Computed values

alpha-AlF3 in R-3c, interstitial Cr
functional: r2SCAN
remark: may be far off, from a poor partition
Bader charge of the Cr atom in charge state +2: 1.63 e
Bader charge of the Cr atom in charge state +1: 0.97 e

gaseous Zn(SiH3)2⁻, doublet, anion of: bis(silyl)zinc
functional: ωB97X-D3(BJ)
Hirshfeld partial charge on zinc: -0.07 e
Hirshfeld charge on each silyl ligand: -0.46 e
unpaired spin population on zinc from Hirshfeld analysis: 0.63
Hirshfeld spin population on each silyl ligand: 0.18